DFT results

Task: estimate the r2SCAN+rVV10 result for the band of the C-C stretch of CH bonded to two C and Ru (mixed with the bend of CH bonded to two C and Ru; the highest in wavenumber of 4 such; 2 modes per cell) at the reacting site after the step aniline → NHPh* + H* (aniline dissociates at a bond to H) on adsorbate-free Ru(0001) (1.0 nm² surface cell) (remark: such values missed their lab check in r2SCAN+rVV10; the product may have lower forms).
Answer: intensity-weighted band centre (harmonic) 1461 cm-1 and ω$_{harm}$ (D in place of H) 1414 cm-1

Q: What does transition-state theory on RPBE-D3(0) on r2SCAN+rVV10 geometries give for a single Kr atom on a pristine freestanding hexagonal SiO$_{2}$ bilayer (remark: not checked against measurements; rough, by a factor of ten or more; no tunnelling)?
A: The base-10 logarithm of the membrane-crossing rate per opening in s⁻¹ from the gas phase at 1 bar and 25 °C is -32.2 and the base-10 logarithm of the membrane-crossing rate per opening in s⁻¹ from the gas phase at 1 bar and 400 °C is -11.1.

Task: estimate the LAK with a full core hole on r2SCAN geometries result for an O atom (neighbours Zn at 1.93 Å (which has 4 O), In at 2.04 Å (5 O), In at 2.13 Å (6 O)) in amorphous In-Zn-O with In:Zn = 1:1 (no defects, quench #1, broadening = 1 eV, energy calibrated to expt. ZnO peak) (remark: not checked against measurements; a learned potential made the glass).
Answer: X-ray absorption cross-section σ at O K-edge peak 1 of 4 0.93 Mb, O K-edge XANES peak height (absolute cross section, 2nd of 4 peaks) 0.69 Mb, absolute height of the 3rd of 4 oxygen K-edge absorption peaks 0.67 Mb and cross section at the 4th of 4 maxima in the O K-edge XANES 0.68 Mb

Q: What does r2SCAN+rVV10 on rescaled r2SCAN geometries give for B trapped at a vacancy of Os in OsAl (Pm-3m) (B next to 7 Os and 1 Al, one Al atom moved from its own site to a site of Os, including the vacancy's formation, B taken from α-rhombohedral B, removed Os referred to the pure element) (remark: not checked against measurements)?
A: The solution energy without ZPE correction is 1.91 eV.

Q: What does a collision-limit estimate on r2SCAN-D4//PBE0-D3(BJ) give for the gas-phase reaction CoCp(chd) → CoCp + chd (chd: 1,3-cyclohexadiene) (remark: not checked against measurements)?
A: The maximum possible log10 k∞ at 200 °C, k∞ in s⁻¹ is -14.4, the maximum possible log10 k∞ at 300 °C, k∞ in s⁻¹ is -8.4 and the maximum possible log10 k∞ at 400 °C, k∞ in s⁻¹ is -4.2.

Task: estimate the LAK on r2SCAN geometries result for a Zn atom (bonded to 4 O; 3.55 Å from the defect) at interstitial H (charge +1; as a hydroxyl; nearest metals Zn at 2.4 Å, In at 2.5 Å, Zn at 2.8 Å, Zn at 2.9 Å and Ga at 3.2 Å) in amorphous InGaZnO4 of low density (4.75 g/cm³) (remark: such values missed their lab check; a learned potential made the glass; includes a lasting rearrangement of the glass).
Answer: electric quadrupole interaction constant C_Q(⁶⁷Zn) 38.1 MHz

Q: What does r2SCAN+rVV10 give for ZrO$_{2}$ (monoclinic, P21/c) (epitaxially strained to the (001) plane of the polar phase at +1% biaxial strain, in its own lowest-energy orientation) (remark: not checked against measurements)?
A: The energy relative to the polar orthorhombic Pca2_1 film is -33.9 meV per formula unit.

Q: What does HSE06 on r2SCAN geometries give for an In atom (bonded to 6 O; 3.57 Å from the defect) at an O vacancy (charge +2; the missing O was bonded to 3 In and 1 Ga; nearest metals Ga at 2.1 Å, In at 2.5 Å, In at 2.5 Å, In at 2.7 Å and In at 3.3 Å) in amorphous In-Ga-Zn oxide (In:Ga:Zn = 3:1:1) (remark: such values missed their lab check, which had only other elements; a learned potential made the glass)?
A: The ¹¹⁵In NMR quadrupolar coupling parameter C_Q is -218 MHz.

Task: estimate the RPBE//r2SCAN+rVV10 result for dichlorobis(cyclopentadienyl)hafnium adsorbed on clean copper (111) surface (surface cell area 0.88 nm²) (remark: not checked against measurements).
Answer: E$_{ads}$ of the molecule (negative = bound) 0.41 eV

Task: estimate the CCSD(T)//ωB97X-D3(BJ) result for the homogeneous gas reaction in which In(CH$_{3}$)$_{3}$ and Al(C$_{2}$H$_{5}$)$_{3}$ swap ligands to yield In(C$_{2}$H$_{5}$)(CH$_{3}$)$_{2}$ and Al(C$_{2}$H$_{5}$)$_{2}$(CH$_{3}$) (remark: not checked against measurements).
Answer: 298 K reaction enthalpy -3.9 kJ/mol

Q: What does ωB97X-D3(BJ) give for the transition state of the gas-phase ligand exchange BBr3 + SiH3N(CH3)2 → BBr2N(CH3)2 + SiH3Br (singlet path)?
A: The interatomic distance R(Si-Br) of the incipient bond is 2.35 Å and the Mayer bond order of the forming Si-Br bond is 0.85.

Q: What does optB88-vdW//rev-vdW-DF2 give for MoO(OH)Br$_{2}$(a) → MoO$_{2}$Br$_{2}$(a) + H(a) on the Mo(321) facet (remark: this method puts whole depositions too far uphill)?
A: The surface reaction energy ΔE, each adsorbate in its own cell is -1.05 eV.